Computed values

According to DD-RSH-CAM, a Ca-on-Te substitution in paratellurite (TeO2) has a d_NN(Ca–O) at q = 0 of 2.24 angstrom, an off-center displacement of Ca (charge state 0) of 0.48 angstrom, a d_NN(Ca–O) at q = -2 of 2.22 angstrom and an off-center displacement of Ca (charge state -2) of 0.37 angstrom.

According to DFT (r2SCAN), oxygen vacancy near the a-La2O3/a-SiO2 interface (0.8 Å into the amorphous La2O3 from interface 2, total charge +1, reaction: H in the O vacancy → the vacancy + H on a nearby anion) (remark: one path at one site in one model; not checked against measurements) has a forward reaction barrier of 1.45 eV, a reverse activation energy of 0.40 eV and a reaction energy, ΔE of 1.05 eV.

At the r2SCAN+rVV10 level, the reaction Si-H + HCl → Si-Cl + H2 of one molecule with one Si-H bond in amorphous hydrogenated silicon-rich nitride (SiN:H) with 13 atomic percent hydrogen (simulation cell Si52N56H16) (at one 1.5 Å bond picked for a low transition state and for a low product, with the attacked Si bonded to 1 H, 2 N and 1 Si, and the leaving H to 1 Si, with the molecule beside it, before it reacts) (remark: the glass is a bond-switching model) shows a distance between the attacked Si and the leaving H of 1.53 angstrom, an internuclear distance r between the attacked silicon and the chlorine of the attacking molecule of 3.75 angstrom, a distance between the attacking molecule's chlorine and the transferring hydrogen of 1.34 angstrom and a distance between the leaving H and the transferred H of 1.27 angstrom.

At the HISS level, Fe on Ga's site next to interstitial N in wurtzite GaN (P63mc) (net spin 4 μB at charge 0 and 3 μB at charge -1) (remark: such values missed their lab check) shows a vertical optical emission energy, conduction band to defect, charge 0 before capture of 0.78 eV, a Franck-Condon photoionization energy for electron release from charge -1 of 1.82 eV, a vertical luminescence energy for valence-band hole capture, initial defect charge -1 of 2.24 eV and a vertical photoionization energy for hole emission from charge state 0 of 3.28 eV.

According to harmonic transition-state theory on rev-vdW-DF2, the reaction RuO(Cp)* → RuO* + (Cp)* on Ru(10-15) (remark: this method missed its lab check on barriers; an adsorbate's ring lies on the surface, and has nearly left its metal; the barrier may be too low, as DFT didn't follow the whole path) has a log10(k_1/s⁻¹), forward step, T = 200 °C of 10.0, a log10(k_1/s⁻¹), forward step, T = 300 °C of 10.6 and a log10(k_1/s⁻¹), forward step, T = 400 °C of 10.9.

According to DFT (r2SCAN), Cl on O's site in amorphous InGaZnO4 of low density (5.24 g/cm³) (at an O site originally bonded to Zn at 2.02 Å, Zn at 2.04 Å, In at 2.22 Å, In at 2.23 Å) (remark: a learned potential made the glass; not checked against measurements; one site in one model) has a Fermi level, counted upwards from the conduction band minimum, at which the ion takes two electrons and parts into a neutral O vacancy and a distant ion (charge +1) of 0.83 eV.

According to DFT (r2SCAN), an H atom (neighbours Ga at 1.59 Å (which has 3 O), In at 2.16 Å (5 O); nearest O at 2.31 and 2.36 Å) at an O vacancy with one H 2.7 Å away (charge 0; as H on metal; the missing O was bonded to 2 In and 2 Ga; the metals nearest to the vacant site are In at 1.9 Å, Ga at 2.1 Å, In at 2.2 Å, Ga at 2.5 Å and Ga at 3.6 Å) in amorphous InGaO_x (In/Ga = 2/1) (remark: a learned potential made the glass; this form is never the stable one in HSE06) has an atomic s spin population ρ_s in the PAW sphere of 0.022 electrons.

According to r2SCAN with half a core hole, an O atom (neighbours Ga at 1.81 Å (which has 4 O), Zn at 1.95 Å (4 O), In at 2.19 Å (6 O)) in amorphous In-Ga-Zn-O (In:Ga:Zn = 1:2:1) (quenched sample no. 7, free of defects, convolved with a 1 eV broadening function, energies calibrated on the observed peak of ZnO) (remark: not checked against measurements; a learned potential made the glass) has an O K-edge absorption cross section at the 1st of 2 peaks of 1.53 Mb and an O K-edge XANES peak height (absolute cross section, 2nd of 2 peaks) of 0.45 Mb.

According to r2SCAN+rVV10, polar orthorhombic (Pca21) ZrO2 with Ce on 12.5% of the cation sites, with the dopants filling adjacent cation planes in turn, normal to the polar phase's a axis (stress-free, Zr28Ce4O64 cell, single domain, axis 1 the long one and 3 along the polarization as counted from fluorite) (remark: not checked against measurements) has a piezoelectric coefficient d33 of -4.3 pm/V, a piezoelectric coefficient d31 of -1.9 pm/V, a piezoelectric coefficient d32 of -3.7 pm/V, a piezoelectric coefficient d15 of -2.5 pm/V, a piezoelectric coefficient d24 of 8.7 pm/V and a clamped-film piezoelectric coefficient d33,f along c of -6.17 pm/V.

At the DFT (r2SCAN) level, an O atom (bonded to 4 In; 3.91 Å from the defect) at interstitial H (charge +1; as a hydroxyl; nearest metals In at 2.4 Å, In at 2.4 Å, In at 2.5 Å, In at 2.7 Å and In at 3.5 Å) in amorphous form of In2O3 (remark: not checked against measurements; a learned potential made the glass; the structure isn't a minimum in HSE06; without the cell's charged background, about 0.2 eV higher per unit of positive charge; with the core hole its sign may differ) shows an initial-state O 1s core-level shift (CLS) from the mean O binding energy in the defect-free film of 0.27 eV and an initial-state chemical shift of the O 1s XPS binding energy from the same atom's defect-free value of 0.19 eV.

At the hybrid DFT (HSE06) level, interstitial Si near the interface of HfO2/SiO2 on Si(001) (2.2 Å into the amorphous SiO2 from interface 2, the first interface of SiO2 with HfO2, bonded to 4 O at charge +2, bonded to 2 O at charge 0) (remark: one site in one model; its depth differs with its charge) shows a total spin magnetisation in charge state +1 of 1 μB, a shortest bond length of the Si atom, to O, charge state +1 of 1.719 angstrom, an IAO charge of the Si atom, charge state +1 of 1.02 e and a peak single-atom spin from Hirshfeld population analysis, on Hf, in the +1 charge state of 0.68 μB.

At the rev-vdW-DF2//r2SCAN+rVV10 level, the ligand transfer F* + AlCl(CH3)2 → CH3* + AlFCl(CH3), which hands CH3 to a top Zn atom (originally bonded to 4 F and 1 O) on fluorine-passivated wurtzite ZnO(10-10) with 11.9 fluorine atoms per nm² (surface area of 1.34 nm² per cell) (remark: not checked against measurements; the surface is metastable, as it has a lower form) shows an energy of the deepest minimum found relative to the separated reactants of -2.42 eV and a reaction energy from the deepest bound state found to the separated products of 2.00 eV.

According to r2SCAN ΔSCF, a S-on-C substitution neighboring a vanadium-on-Si substitution in 4H-SiC (4H polytype, charge +3, on the C site with 4 Si at 1.89 Å and the Si site with 4 C at 1.88 to 1.89 Å, atom: C with 3 Si at 1.89 to 1.92 Å and 1 V at 1.90 Å, 1.9 Å from the defect) (remark: such values missed their lab check) has a C 1s XPS chemical shift vs. the equivalent site in the defect-free crystal of 1.19 eV, a C 1s binding energy minus its site-averaged value in the defect-free lattice of 1.16 eV, an initial-state term of ΔE_B(C 1s) (defective minus perfect crystal, same site) of 1.60 eV and a final-state contribution to the C 1s core-level shift relative to the same site in the perfect crystal of -0.41 eV.

According to LAK on r2SCAN geometries, F-43m BP containing 6.7×10²⁰ cm⁻³ of C_B defects (1.56% of B sites) (periodically repeated neutral dopants, lattice constants fixed at the undoped r2SCAN values, no SOC) (remark: the same calculation in HSE06 missed its lab check; the mass is rough, as the band is strongly mixed) has an optical effective mass of electrons m*_opt of 0.380 m_0 and an unscreened Drude plasma energy of 1.56 eV.

At the r2SCAN+rVV10 level, GeH4 adsorbed on aminated monoclinic HfO2 (001) with surface densities of 3.8 bridging NH2 and 3.8 bridging OH per nm² (molecularly adsorbed at 0.95 per nm²) (remark: not checked against measurements; the surface is metastable, as it has a lower form) shows a binding energy to the surface (negative if bound) of -0.33 eV.

At the DLPNO-CCSD(T)/CBS//B3LYP-D4 plus ωB97M-V/SMD solvation level, the aqueous cleavage of the Si-Si bond of SiH2-SiH2 in the ring SiH2(SiH2)4 (a cluster model of amorphous silicon) by HF (3 further explicit waters, etchant at 1 mol/L, direct path with no adduct) (remark: this method missed its lab check; the change with temperature is unreliable) shows a log10 of the Eyring rate constant per bond (s⁻¹) at 80 °C and 1 M etchant of -6.3.

At the r2SCAN + T-matrix level, interstitial H in zinc-blende AlP (q = +1) (remark: not checked against measurements; the defect's scattering is probably a little low; a charged defect's resonance can depend on the cell's size; rough, as an atom is too loosely held to be harmonic) shows a frequency of the lowest phonon-scattering resonance, sharp or broad, determined from scattering phase shifts of 1.5 THz.

At the r2SCAN ΔSCF on r2SCAN+rVV10 geometries level, a C atom (bonded to 3 H and C) of intact adsorbed HNEtMe on bare α-Al2O3 (0001) substrate (coverage 0.73 × 10¹⁴ cm⁻²) (remark: not checked against measurements) shows a core-level C 1s binding-energy shift (relative to C bonded to 3 H and C in gaseous HNEtMe) of -0.25 eV, an initial-state part of the C 1s shift (relative to C bonded to 3 H and C in gaseous HNEtMe) of 0.66 eV and a final-state (screening) part of the C 1s shift (relative to C bonded to 3 H and C in gaseous HNEtMe) of -0.91 eV.

At the transition-state theory on HSE06-D3(BJ)//r2SCAN+rVV10 with a ωB97M-V cluster correction level, the etch step (*Ge)(*Si)(*SiH)Ge(OH) + H2O(g) → (*Ge)(*Si)Ge(OH)2 + *SiH2 (H2O breaking the Ge-Si dimer bond) on H/Si0.5Ge0.5(100)-(2×1) at a coverage of one H on each dimer atom (at the Ge initially bonded to O (1.81 Å), Si (2.40 Å), Si (2.48 Å) and Ge (2.45 Å), breaking its 2.48 Å bond, 1.22 nm² cell) (remark: r2SCAN+rVV10 missed its lab check on barriers; one random arrangement of the alloy) shows a log10 reaction rate (s⁻¹ per free site, from gas, 1 Torr, 25 °C) of -15.6, a log10 reaction rate (s⁻¹ per free site, from gas, 1 Torr, 250 °C) of -8.0, a log10 reaction rate (s⁻¹ per free site, from gas, 1 Torr, 600 °C) of -3.7, a common logarithm of the rate coefficient in s⁻¹ for crossing the barrier from the adsorbed state at 25 °C of -12.7, a common logarithm of the rate coefficient in s⁻¹ for crossing the barrier from the adsorbed state at 250 °C of -2.2 and a common logarithm of the rate coefficient in s⁻¹ for crossing the barrier from the adsorbed state at 600 °C of 3.4.

According to RPBE//rev-vdW-DF2, CH3NCH(ads) → CH3N(ads) + CH(ads) on NiAl(100) with Al termination (remark: not checked against measurements) has a reaction energy with each species adsorbed separately of -0.12 eV.

According to rev-vdW-DF2, adsorbed atomic I on (111)-oriented iridium precovered with 1.9 × 10¹⁴ EtCp ligands/cm² (in-plane cell area 1.61 nm²) has a closest I(ads)–Ir(surf) contact of 2.77 angstrom.

At the r2SCAN+rVV10 level, polar orthorhombic (Pca21) HfO2 with Gd on 6.25% of the cation sites and compensating vacancies on 1.56% of the O sites (-3% biaxial strain relative to the polar phase's (001) plane, lowest-energy orientation for this phase, one Hf30Gd2O63 SQS cell) shows an effective coordination number of gadolinium of 6.3, a mean bond length around Gd of 2.281 angstrom, an effective coordination number of hafnium of 6.7, a mean bond length around Hf of 2.120 angstrom, an effective coordination number of oxygen of 3.4 and a mean bond length around O of 2.124 angstrom.

According to rev-vdW-DF2//r2SCAN+rVV10, the removal of one surface atom as Rh(g) on rhodium (100) surface, bare before adsorption, with 3.5 × 10¹⁴ H atoms/cm² adsorbed (surface area of 1.15 nm² per cell) (remark: not checked against measurements; an upper bound) has an energy cost of removal at the easiest site found, with any ligands abstracted from the surface of 6.83 eV.

According to PBEsol on HSE06 geometries, a Ca-on-Al substitution neighboring a Ti-on-Al substitution in wurtzite AlN (P63mc, No. 186) (charge -1, spin 1/2, about Cs symmetry, nucleus: Al with 4 N at 1.83 to 1.90 Å, 3.1 Å from the atom with the most spin, mean of 2 alike) (remark: the isotropic part lacks core polarization) has an isotropic hyperfine parameter a for ²⁷Al of 20.7 MHz and a b(²⁷Al) = (A_∥ − A_iso)/2 of 0.75 MHz.